DFT results

gas-phase dissociative ionization e⁻ + RhCp(CNMe) → Rh(CNMe)⁺ + Cp + 2 e⁻, CNMe: methyl isocyanide / ωB97M-V//ωB97X-D3(BJ) (remark: not checked against measurements; a ground state's spin is unsure) / reaction threshold energy from thermochemistry at 0 K: 9.27 eV
the gas-phase ion-pair formation e⁻ + Bi(OMe) → Bi⁺ + OCH3⁻ + e⁻ / CCSD(T)//ωB97X-D3(BJ) (remark: not checked against measurements; an atom's spin-orbit lowering may be too small) / reaction threshold energy from thermochemistry at 0 K: 7.91 eV
gas-phase dissociative ionization e⁻ + SiH2(tBu) → SiH(tBu)⁺ + H + 2 e⁻ / CCSD(T)//ωB97X-D3(BJ) (remark: not checked against measurements) / reaction threshold energy from thermochemistry at 0 K: 10.76 eV
gas-phase EI fragmentation pathway GeF₂I₂ + e⁻ → GeF₂I + I⁺ + 2e⁻ / B2GP-PLYP-D3(BJ)//ωB97X-D3(BJ) (remark: not checked against measurements) / reaction threshold energy from thermochemistry at 0 K: 12.83 eV
the gas-phase dissociative ionization e⁻ + GeF3I → GeF2I + F⁺ + 2 e⁻ / CCSD(T)//ωB97X-D3(BJ) (remark: not checked against measurements) / reaction threshold energy from thermochemistry at 0 K: 22.55 eV
the gas-phase dissociative electron attachment e⁻ + Cu(acac)(NCMe) → Cu(NCMe)⁻ (as loosely held pieces) + acac, NCMe: acetonitrile, acac: acetylacetonato / ωB97M-V//ωB97X-D3(BJ) (remark: not checked against measurements) / reaction threshold energy from thermochemistry at 0 K: 2.96 eV
the gas-phase dissociative electron attachment e⁻ + Au(CNMe) → Au⁻ + CNMe, CNMe: methyl isocyanide / B2GP-PLYP-D3(BJ)//ωB97X-D3(BJ) (remark: not checked against measurements) / reaction threshold energy from thermochemistry at 0 K: -1.12 eV
gas-phase dissociative ionization e⁻ + Si(OH)(OEt) → Si(OEt)⁺ + OH + 2 e⁻ / r²SCAN-D4//ωB97X-D3(BJ) (remark: not checked against measurements) / reaction threshold energy from thermochemistry at 0 K: 11.40 eV
the gas-phase ion-pair formation e⁻ + BCl(OEt) → B(OEt)⁺ + Cl⁻ + e⁻ / ωB97M-V//ωB97X-D3(BJ) (remark: not checked against measurements) / reaction threshold energy from thermochemistry at 0 K: 8.29 eV
the gas-phase dissociative ionization e⁻ + BH(OMe) → BH⁺ + OCH3 + 2 e⁻ / PBE0-D3(BJ)//ωB97X-D3(BJ) (remark: not checked against measurements) / reaction threshold energy from thermochemistry at 0 K: 14.79 eV
dissociative (e,2e) ionization of gas-phase SiCl₃(OH) to OH⁺ and neutral SiCl₃ / PBE0-D3(BJ)//ωB97X-D3(BJ) (remark: not checked against measurements) / reaction threshold energy from thermochemistry at 0 K: 18.23 eV
the gas-phase dissociative ionization e⁻ + RuFCl3 → RuCl3⁺ + F + 2 e⁻ / CCSD(T)//ωB97X-D3(BJ) (remark: not checked against measurements; some of this molecule's thresholds have a large triples correction; a ground state's spin is unsure) / reaction threshold energy from thermochemistry at 0 K: 12.69 eV
dissociative electron attachment to gas-phase BCl₂(NCO) yielding BCl(NCO)⁻ + Cl / PBE0-D3(BJ)//ωB97X-D3(BJ) (remark: not checked against measurements) / reaction threshold energy from thermochemistry at 0 K: 3.90 eV
gas-phase dissociative electron attachment e⁻ + GaMe2(hfac) → GaMe2 + hfac⁻, hfac: hexafluoroacetylacetonato / PBE0-D3(BJ)//ωB97X-D3(BJ) (remark: not checked against measurements) / reaction threshold energy from thermochemistry at 0 K: 0.82 eV
gas-phase ion-pair production with cation rearrangement (e⁻ + AlCl₂(NSi₂H₆) → AlCl₂⁻ + NSi₂H₆⁺ + e⁻) / r²SCAN-D4//ωB97X-D3(BJ) (remark: not checked against measurements) / reaction threshold energy from thermochemistry at 0 K: 8.41 eV
the gas-phase dissociative electron attachment e⁻ + 1-C4H8 → allyl⁻ + CH3, parent molecule: 1-butene, allyl: allyl radical / CCSD(T)//ωB97X-D3(BJ) (remark: not checked against measurements) / reaction threshold energy from thermochemistry at 0 K: 2.69 eV
Sc(NCO)₂⁺ + NCO + 2e⁻ channel in electron ionization of gas-phase Sc(NCO)₃ / B2GP-PLYP-D3(BJ)//ωB97X-D3(BJ) (remark: not checked against measurements) / reaction threshold energy from thermochemistry at 0 K: 12.22 eV
the gas-phase dissociative ionization e⁻ + GeH3(NCO) → GeH2(NCO)⁺ + H + 2 e⁻ / r²SCAN-D4//ωB97X-D3(BJ) (remark: not checked against measurements) / reaction threshold energy from thermochemistry at 0 K: 11.29 eV
gas-phase ion-pair formation e⁻ + Ga(EtCp)Me → GaMe⁺ + EtCp⁻ + e⁻ / PBE0-D3(BJ)//ωB97X-D3(BJ) (remark: not checked against measurements) / reaction threshold energy from thermochemistry at 0 K: 7.35 eV
reaction ZrH₃(SH)(g) + e⁻ → ZrH₂(SH)⁺(g) + H⁻(g) + e⁻ / PBE0-D3(BJ)//ωB97X-D3(BJ) (remark: not checked against measurements) / reaction threshold energy from thermochemistry at 0 K: 9.50 eV
the gas-phase dissociative electron attachment e⁻ + InCl2(NSi2H6) → InCl2 + NSi2H6⁻ / ωB97M-V//ωB97X-D3(BJ) (remark: not checked against measurements) / reaction threshold energy from thermochemistry at 0 K: 0.25 eV
gas-phase ion-pair formation e⁻ + TaF5(NCMe) → TaF4(NCMe)⁺ + F⁻ + e⁻, NCMe: acetonitrile / B2GP-PLYP-D3(BJ)//ωB97X-D3(BJ) (remark: not checked against measurements) / reaction threshold energy from thermochemistry at 0 K: 8.93 eV
the gas-phase dissociative ionization e⁻ + GeCl3(Me-amd) → GeCl3⁺ + Me-amd + 2 e⁻, Me-amd: N,N'-dimethylacetamidinato / r²SCAN-D4//ωB97X-D3(BJ) (remark: not checked against measurements) / reaction threshold energy from thermochemistry at 0 K: 11.65 eV
the gas-phase dissociative ionization e⁻ + TeEtF → TeF + C2H5⁺ + 2 e⁻ / B2GP-PLYP-D3(BJ)//ωB97X-D3(BJ) (remark: not checked against measurements) / reaction threshold energy from thermochemistry at 0 K: 10.28 eV